* tetragonal Ti4Ag3AuCd8 (I4/mmm, #139): MACE-MPA-0 (machine-learned potential) bulk modulus 73 GPa